formula, system, method, remark, result
SiO₂ on polar-face GaN, N atom (bonded to 1 Si at 1.77 Å and 3 Ga at 1.94 to 2.00 Å; bonded to the added Si; 1.5 Å into the GaN from the interface at the Ga face (0001) of GaN) at a Ga dangling bond (backed by three N) with Si in place of the Ga (charge +1; spin moment 1 μB; 0.8 Å into the GaN from the interface at the Ga face (0001) of GaN) in a stack, r²SCAN ΔSCF on HSE06 geometries, atoms' shifts narrowly missed their lab check; one small model of the interface; the mean of any spin-split line, core-level N 1s binding-energy shift (relative to the mean line inside the GaN without the defect) 0.64 eV
zinc blende gallium phosphide, "nitrogen substituting for phosphorus paired with hydrogen in an interstitial position (N_P–Hᵢ), charge -1, atom: N with 4 Ga at 1.99 to 2.09 Å, part of the defect", HSE06 ΔSCF on r²SCAN geometries, such values missed their lab check; one k-point can split like atoms by about 0.3 eV, core-level N 1s binding-energy shift (relative to N on P's site at charge 0) -0.79 eV